DFT results

Crystal & Symmetry & Case & experiment & Theory & Remark & Result \\
\hline
hexagonal AlRh3 & P6_3/mmc, No. 194 & cadmium atom occupying an aluminum lattice site, 1 out of 6 & - & rSCAN & - & electronic density of states near the Fermi level (within about 0.4 eV) 0.884 states/eV per atom \\
tetragonal IrLaP & I4_1md, No. 109 & - & band gap = 0 eV (a metal, no gap) & DFT-PBEsol & - & calculated Eg 0.00 eV \\
CsKCd2Cl6 & Fm-3m & - & - & DFT (LDA) & doubtful & hole effective mass mh* harmonically averaged over directions 0.536 m_0 \\
phenacite-type Ge3N4(0001) surface & - & d_slab = 7.7 Å & - & PET-OMat-S (machine-learned potential) & - & E_surf 1.95 J m⁻² \\
monoclinic PtMo3SSe4Te3 & Pm, No. 6 & - & - & rev-vdW-DF2 & - & average distance between Mo and its 6 nearest neighbours 2.609 Å; average distance between Pt and its 6 nearest neighbours 2.617 Å \\
trigonal SiSSe & P3m1, No. 156 & two-dimensional (2D) nanosheet, number of layers: 4 & - & PBE+D3(BJ) & doubtful & ionization potential 4.95 eV \\
orthorhombic GaAu & Pnma, No. 62 & - & - & PBEsol+D3 & doubtful: it includes the strain energy of another functional's geometry & ΔHf -0.29 eV/atom \\
Hf3CN2 & P-3m1 & P substituting for C, 1 in 4 & - & DFT (LDA) & - & substitution energy E_sub 1.72 eV \\
HfC & - & slab model of the (001) surface, around 9 angstroms thick, outermost hafnium swapped out for zirconium & - & DFT-PBEsol & - & electronic density of states near the Fermi level (within about 0.2 eV) 0.165 states/eV per atom \\
trigonal GaIn2P2Sb(11-20) surface & P3m1, No. 156 & d_slab = 6.4 Å & - & DFT-HSE06 & - & calculated minimum direct energy gap 1.071 eV \\
monoclinic AlIn2PAs2 & Cm, No. 8 & - & - & PET-MAD-S 1.6 (machine-learned potential) & - & ΔHf -0.46 eV/atom \\
trigonal Ge2Sn(10-11) surface & P-3m1, No. 164 & 10.5 Å slab, dangling bonds saturated with H & - & DFT-PBE & - & electronic density of states near the Fermi level (within about 0.2 eV) 0.040 states/eV per atom \\
tetragonal MnS & I-4m2, No. 119 & neutral native sulfur interstitial, supercell size: 32 atoms & - & DFT-PBE & - & maximum host-atom displacement 0.457 Å \\
tetragonal Al2CuRu(110) surface & P4/mmm, No. 123 & d_slab = 8.6 Å & - & DFT-PBEsol & doubtful & electronic density of states near the Fermi level (within about 0.2 eV) 0.415 states/eV per atom \\
rhombohedral Ti4C3N(11-20) surface & R-3m, No. 166 & d_slab = 7.6 Å & - & PET-MAD-S 1.6 (machine-learned potential) & - & E_surf 3.81 J m⁻² \\
cubic Pt3V(111) surface & Pm-3m, No. 221 & d_slab = 4.5 Å & - & DFT-PBEsol & - & electronic density of states near the Fermi level (within about 0.2 eV) 0.994 states/eV per atom; spin polarization near the Fermi level 11.36 %; largest atomic spin magnetic moment 0.140 μB \\